Simulation summary

[a mean-field microkinetic model on RPBE//rev-vdW-DF2 (worse than guessing on published processes)] thermal ALD of ZrSi₂ on ZrSi₂(021) with Si termination (lattice axes c < a < b), ZrBr₄ then SiH₃N(CH₃)₂, doses: 10 Pa for 2 s then 100 Pa for 10 s, with 5 s purges (remark: this model missed its lab check; some by-products' volatility is assumed; saturation is unsure, as dense layers rebuild the surface; no growth of ZrSi2; that may be false, as this functional puts deposition too far uphill): net per-cycle Si growth at 100 °C = 0.00 atoms/nm², net per-cycle Zr growth at 100 °C = 0.00 atoms/nm², net per-cycle Si growth at 200 °C = 0.00 atoms/nm², net per-cycle Zr growth at 200 °C = 0.00 atoms/nm², net per-cycle Si growth at 300 °C = 0.00 atoms/nm², net per-cycle Zr growth at 300 °C = 0.00 atoms/nm²
[a mean-field microkinetic model on rev-vdW-DF2 (worse than guessing on published processes)] thermal (non-plasma) ALD process for TiSi₂ on Si-terminated C49-TiSi₂(021), in the axis setting a < c < b, with sequential TiI₄, Si₂Cl₆ and H₂ exposures, doses: 10 Pa for 2 s then 100 Pa for 10 s then 100 Pa for 10 s, with 5 s purges (remark: this model missed its lab check; no growth of TiSi2; that may be false, as this functional puts deposition too far uphill): net per-cycle Si growth at 400 °C = 0.0075 atoms/nm², net per-cycle Ti growth at 400 °C = 0.0076 atoms/nm²
[a mean-field microkinetic model on RPBE//rev-vdW-DF2 (worse than guessing on published processes)] thermal ALD of IrSi on Si-terminated IrSi(011) (axes b < a < c) from Ir(acac)3, then SiHCl3, then H2, doses: 10 Pa for 2 s then 100 Pa for 10 s then 100 Pa for 10 s, with 5 s purges, acac: acetylacetonate (remark: this model missed its lab check; growth from the precursor alone may be false; the model has no sink for the precursor's carbon, so any that stays limits growth; some by-products' volatility is assumed; no growth of IrSi; that may be false, as this functional puts deposition too far uphill; not yet steady): net per-cycle Si growth at 400 °C = 0.0052 atoms/nm²
[a mean-field microkinetic model on r²SCAN+rVV10//rev-vdW-DF2 (worse than guessing on published processes)] thermal ALD of TiSi on Si-terminated TiSi(210) (axes b < c < a) from Ti(CH3)2Cp2, then Si2Cl6, then H2, doses: 10 Pa for 2 s then 100 Pa for 10 s then 100 Pa for 10 s, with 5 s purges (remark: this model missed its lab check; growth from the precursor alone may be false; the model has no sink for the precursor's carbon, so any that stays limits growth; some by-products' volatility is assumed; no growth of TiSi, with solid SiC favoured; that may be false, as this functional puts deposition too far uphill; not yet steady): net per-cycle Si growth at 200 °C = 0.036 atoms/nm², net per-cycle Ti growth at 200 °C = 0.00 atoms/nm²
[a mean-field microkinetic model on optB88-vdW//rev-vdW-DF2 (worse than guessing on published processes)] thermal ALD of WSi2 on Si-terminated tetragonal WSi2(112) from WOCl4, then Si2H6, doses: 10 Pa for 2 s then 100 Pa for 10 s, with 5 s purges (remark: this model missed its lab check; some by-products' volatility is assumed; saturation is unsure, as dense layers rebuild the surface; no growth of WSi2, with solid SiO2 favoured; that may be false, as this functional puts deposition too far uphill): net per-cycle Si growth at 100 °C = -0.0050 atoms/nm²
[a mean-field microkinetic model on r²SCAN+rVV10//rev-vdW-DF2 (worse than guessing on published processes)] thermal ALD of Ti5Si3 on Si/Ti-terminated Ti5Si3(0001) from TiI4, then SiH2Cl2, doses: 10 Pa for 2 s then 100 Pa for 10 s, with 5 s purges (remark: this model missed its lab check; some by-products' volatility is assumed; no growth of Ti5Si3, with solid TiCl3 favoured; that may be false, as this functional puts deposition too far uphill): net per-cycle Si growth at 100 °C = 0.00 atoms/nm², net per-cycle Ti growth at 100 °C = 0.00 atoms/nm²